Computed values

monoclinic rubidium iron chromium telluride RbFeCrTe₃ [P2₁/m] by r2SCAN+rVV10 → mean Rb Bader volume 28.9 Å^3, mean Fe Bader volume 14.5 Å^3, mean Cr Bader volume 12.3 Å^3, mean Te Bader volume 40.6 Å^3
monoclinic calcium zinc silicide Ca₃Zn₂Si₂ [C2/m] by DFT-r2SCAN → elastic constant C46 3.1 GPa